DFT results

Task: estimate the r²SCAN result for cubic strontium tin oxide.
Answer: formation energy -2.48 eV/atom

Task: estimate the GGA-PBE result for NbSiC2 in P3m1, trigonal.
Answer: formation energy 0.10 eV/atom

Q: What does WC give for YBi2Pb in P4/mmm, tetragonal?
A: The formation energy is -0.41 eV/atom.

Q: What does GGA-PBE give for Sr2HfSnO6 in P4/mcc, tetragonal?
A: The formation energy is -2.82 eV/atom.